Calculated properties

## Ga3Au4CaBa2 (P-4m2)
r2SCAN meta-GGA results
formation energy from the elements: -0.6 eV per atom

## Al5La3 (Cmcm)
r2SCAN meta-GGA results
formation energy from the elements: -0.5 eV per atom

## SrIr3Zn2 (P6/mmm)
r2SCAN meta-GGA results
formation energy from the elements: -0.3 eV per atom

## Ru6NbHf5 (Immm)
r2SCAN meta-GGA results
formation energy from the elements: -0.8 eV per atom

## MnTe3 (P2_1/c)
r²SCAN+rVV10 results
formation energy from the elements: -0.3 eV per atom

## TaTi5C3 (C2/m)
r2SCAN meta-GGA results
formation energy from the elements: -0.7 eV per atom

## VMgY2O6 (C2/m)
r²SCAN+U results
formation energy from the elements: -3.3 eV per atom

## Pt3Ca2Ge5 (Cmc2_1)
r2SCAN meta-GGA results
formation energy from the elements: -0.7 eV per atom